First-principles data

At the r²SCAN+rVV10 level, the etch step (*O)(*Si)(*SiF)SiF + HF(g) → (*Si)(*SiF)SiF2···*OH (HF adding across the Si-O back bond; O inserted in one of its back bonds) on fluorine-passivated Si(100)-2×1 surface with one fluorine atom on each dimer atom (1.18 nm² slab model) shows a product Si-F bond length (new bond) of 1.65 Å and a product O-H bond length (new bond) of 0.98 Å.
At the r²SCAN+rVV10 level, the etch step (*O)3SiF + HF(g) + H2O(g) → (*O)2SiF2 + *OH + H2O(g) (HF breaking the Si-O back bond, with H2O as the proton's relay) on amorphous SiO2 with 1.4 free OH per nm² (at the Si that starts bonded to F at 1.58, O at 1.62, O at 1.64 and O at 1.66 Å, whose 1.66 Å bond breaks, 1.45 nm² cell) (remark: one patch of a glass that a learned potential made; one site of one small amorphous model; other bonds change too; the surface is metastable, as it has a lower form) shows a product Si-F bond length (new bond) of 1.59 Å and a product O-H bond length (new bond) of 0.96 Å.